First-principles data

the reaction Ru(EtCp)* + O* → Ru* + cyclo[C(CH2CH3)CHCH(O)CHCH]* on Ru(10-11) by optB88-vdW//rev-vdW-DF2 (remark: the same calculation in rev-vdW-DF2 missed its lab check; the path may rise further; only an estimate, as no saddle converged) -> energy barrier measured from the isolated adsorbed reactants 2.04 eV
conversion of adsorbed CH2CHCH and adsorbed oxygen into adsorbed CHCHCH and adsorbed OH on Mo(110) by RPBE//rev-vdW-DF2 -> energy barrier measured from the isolated adsorbed reactants 1.38 eV